Simulation summary

thermal ALD of Rh on Rh(111) from Rh(acac)3, then O2, doses: 10 Pa for 2 s then 100 Pa for 10 s, with 5 s purges, acac: acetylacetonate | a mean-field microkinetic model on r2SCAN+rVV10//rev-vdW-DF2 (worse than guessing on published processes) (remark: this model missed its lab check; the model has no sink for the precursor's carbon, so any that stays limits growth; the slab's lower magnetic state isn't used; self-limited growth) | net Rh growth per cycle (300 °C): 0.95 atoms/nm² | net Rh growth per cycle (400 °C): 1.1 atoms/nm²